First-principles data

Lu2Ni2Al (space group Immm) | LAK (remark: not checked against measurements) | specific Sharvin conductance, (001) plane 0.526 ×10¹⁵ S/m² | specific Sharvin conductance, (100) plane 0.671 ×10¹⁵ S/m² | specific Sharvin conductance, (010) plane 0.343 ×10¹⁵ S/m² | specific Sharvin conductance, (110) plane 0.592 ×10¹⁵ S/m² | specific Sharvin conductance, (101) plane 0.686 ×10¹⁵ S/m² | specific Sharvin conductance, (011) plane 0.406 ×10¹⁵ S/m²
orthorhombic Sc-Pt-Ga compound ScPtGa (space group Pnma) | r2SCAN meta-GGA (remark: not checked against measurements) | specific Sharvin conductance, (001) plane 0.389 ×10¹⁵ S/m² | specific Sharvin conductance, (100) plane 0.647 ×10¹⁵ S/m² | specific Sharvin conductance, (010) plane 0.534 ×10¹⁵ S/m² | specific Sharvin conductance, (110) plane 0.613 ×10¹⁵ S/m² | specific Sharvin conductance, (101) plane 0.594 ×10¹⁵ S/m² | specific Sharvin conductance, (011) plane 0.508 ×10¹⁵ S/m²